We ran RPBE//r2SCAN+rVV10 on the removal of one surface atom as GaBr3(g) on initially clean a-InGaZnO4 after O → 2 Br exchange at 3.4 O sites per nm² (1.16 nm² surface cell) (remark: not checked against measurements; a rebuilt layer, which a real surface needn't reach; an upper bound; one patch of a glass that a learned potential made) and found that its removal energy (at the easiest site found, with any ligands taken from the surface) is 0.56 eV.
When AlEt3 adsorbed on β-Si3N4(0001) with 6.0 NH2 and 6.0 NH per nm² (coverage 0.67 per nm², intact) is calculated with r2SCAN+rVV10 (remark: not checked against measurements; counts from the monomer, though the vapour can be largely dimers), the adsorption energy (negative if bound) is -1.62 eV.
When the reaction Ru(tmm)(CO)3 → C7H5O3Ru* + H* (by C-H scission, on the surface's metal atoms; Ru(tmm)(CO)3 = tricarbonyl(trimethylenemethane)ruthenium) on (2×2) oxygen-covered Ru(0001) surface (¼ ML in threefold hcp sites) (cell footprint 1.01 nm², gas pressure set to 10 Pa) is calculated with transition-state theory on r2SCAN+rVV10 (remark: this method missed its lab check on sticking probabilities), the Arrhenius activation energy of the reaction from the adsorbed state (250 °C) is 1.11 eV, the log10 of the prefactor of the reaction from the adsorbed state in s⁻¹ (250 °C) is 14.1, the log10 of the rate constant of the reaction from the adsorbed state in s⁻¹ (250 °C) is 3.5, the log10 of the reverse rate constant in s⁻¹ (250 °C) is 9.2 and the log10 of the reaction probability per collision (250 °C) is 0.0.
We ran binary-encounter-Bethe (BEB) theory on Hartree-Fock orbitals with an ωB97M-V threshold on gaseous ZrMe4 (name: tetramethylzirconium) (remark: not checked against measurements; Hartree-Fock's electronic state may differ from DFT's) and found that its peak total electron-impact ionization cross section is 17.7 Å² and its electron energy at the peak of the ionization cross section is 70 eV.
When one HF molecule in H-free amorphous silicon oxycarbide with 9 at.% C (Si42C10O64 model) is calculated with r2SCAN+rVV10 (remark: not checked against measurements; the glass is a bond-switching model; for the intact gas, which may also react with the glass), the solution energy at the lowest site (from the free gas, negative if bound, median over 5 cells) is -0.56 eV and the solution energy at the lowest site with zero-point energy (from the free gas, negative if bound, median over 5 cells) is -0.49 eV.
We ran r2SCAN+rVV10 on an α-In2Se3-type monolayer of Ga2Se3 (relaxed from a polar start, fourfold metal below and sixfold above) (remark: not checked against measurements) and found that its valence band maximum relative to the vacuum above (at 0.32 of the way from Γ to M) is -6.367 eV and its conduction band minimum relative to the vacuum above (at Γ) is -4.901 eV.
We ran a collision-limit estimate on CCSD(T)//PBE0-D3(BJ) on the gas-phase reaction HfPhCl3 → HfCl3 + Ph (remark: not checked against measurements) and found that its log10 of an upper bound on the high-pressure rate constant in s⁻¹ (200 °C) is -21.8, its log10 of an upper bound on the high-pressure rate constant in s⁻¹ (300 °C) is -14.8 and its log10 of an upper bound on the high-pressure rate constant in s⁻¹ (400 °C) is -9.8.
We ran r2SCAN meta-GGA on an O atom (neighbours Ga at 1.82 Å (which has 4 O), Ga at 1.88 Å (3 O), Zn at 2.18 Å (5 O); 2.97 Å from the defect) at an O vacancy holding one H (charge 0; as H on metal; the missing O was bonded to 3 Ga; nearest metals Ga at 1.5 Å, Ga at 1.8 Å, Ga at 2.1 Å, Ga at 3.2 Å and Ga at 3.7 Å) in amorphous ternary oxide containing gallium and zinc in a mole ratio of 5 to 1 (remark: not checked against measurements; a learned potential made the glass; this form is never the stable one in HSE06) and found that its isotropic ¹⁷O hyperfine coupling is -62.2 MHz, its principal ¹⁷O hyperfine value (smallest in size) is -51.4 MHz, its principal ¹⁷O hyperfine value (middle in size) is -51.7 MHz and its principal ¹⁷O hyperfine value (largest in size) is -83.7 MHz.
We ran ωB97M-V//ωB97X-D3(BJ) on gas-phase elimination of an atomic fluorine anion from SbHF⁻ to leave SbH (remark: not checked against measurements) and found that its dissociation energy at 0 K is 2.26 eV.
We ran HSE06 hybrid DFT on a Si atom (bonded to 4 O at 1.57 to 1.66 Å; bonded to the added O; 3.2 Å into the amorphous SiO2 from the interface) at a Si dangling bond (backed by three O) with added O (charge -1; 3.0 Å into the amorphous SiO2 from the interface) in a stack of SiO2-covered Si(001) (remark: one small model of the interface; a bond of the stack has broken) and found that its intrinsic-atomic-orbital (IAO) charge of Si (ground state) is 1.82 e.
We ran ωB97X-D3(BJ) on the reactant complex of the gas-phase reaction Si(OCH3)3(CH2CH2CH3) + SiF(OSiH3)3 → SiF(OCH3)2(CH2CH2CH3) + Si(OCH3)(OSiH3)3 (singlet; second reactant: a molecular model of a fluoride; surface modeled: silica) and found that its Si-O distance (bond that the reaction forms) is 3.12 Å and its Si-O Mayer bond order (bond that the reaction forms) is 0.00.
We ran r2SCAN meta-GGA on Ti substituting for Al at the (112)[1-10] symmetric tilt grain boundary in θ-CuAl2 (1.21 solute atoms per nm²) (remark: may include another fault beside the boundary; a lower structure may exist) and found that its shortest Ti-Cu distance is 2.69 Å, its shortest Ti-Al distance is 2.73 Å and its expansion normal to the boundary, relative to the clean one is -0.02 Å.
We ran PBEsol on HSE06 geometries on the H–H complex (H_{i}–H_{i}) in h-boron nitride (at the measured lattice, charge -1, spin 1/2, about C2h symmetry, nucleus: N with 3 B at 1.44 to 1.46 Å, 3.15 Å from the atom with the most spin, mean of 4 alike) (remark: this charge is never the stable one) and found that its isotropic ¹⁴N hyperfine coupling a is -0.03 MHz, its axial ¹⁴N hyperfine coupling b (A∥ = a + 2b) is 0.31 MHz, its quadrupole coupling eQVzz/h of ¹⁴N is 0.13 MHz and its net spin on the atom (in its Voronoi cell) is 0.005 electrons.
When the Al–Mn pair (neutral atoms, isolated) (spin-polarized (unrestricted), lowest state found) is calculated with scalar-relativistic r2SCAN, the expectation value of S² (0.45 Å apart) is 0.00, the expectation value of S² (0.5 Å apart) is 0.00, the expectation value of S² (0.6 Å apart) is 0.00, the expectation value of S² (0.7 Å apart) is 0.00, the expectation value of S² (0.8 Å apart) is 0.51 and the expectation value of S² (0.9 Å apart) is 2.01.
We ran scalar-relativistic r2SCAN on the Ag–W pair (neutral atoms, isolated) (lowest state found, a positive value means W is the positive end of the dipole) and found that its dipole moment (1.5 Å apart) is 2.28 D, its dipole moment (1.6 Å apart) is 1.85 D, its dipole moment (1.8 Å apart) is 1.31 D, its dipole moment (2 Å apart) is 0.88 D, its dipole moment (2.2 Å apart) is 0.56 D and its dipole moment (2.4 Å apart) is 0.40 D.
When the elementary step C2H2* + * → CHC* + H* on Ir(211) is calculated with harmonic transition-state theory on optB88-vdW//rev-vdW-DF2 (remark: the same calculation in rev-vdW-DF2 missed its lab check on barriers), the log10 of the forward rate constant in s⁻¹ (200 °C) is 8.5, the log10 of the forward rate constant in s⁻¹ (300 °C) is 9.4, the log10 of the forward rate constant in s⁻¹ (400 °C) is 10.0, the log10 of the backward rate constant in s⁻¹ (300 °C, per site at unit coverages) is 5.5 and the log10 of the reaction probability per collision from the gas (300 °C) is 0.0.